First-principles data

SOGGA gives the (010) surface plane of AlCdCuTe₃ [Cm, no. 8] (4.3 Å film) (remark: doubtful: it includes the strain energy of another functional's geometry) a γ_surf of 0.3 J/m2.
DFT-r2SCAN gives Ge3Bi11SeTe21 [P31m] a largest on-site spin moment of 0.179 μ_B.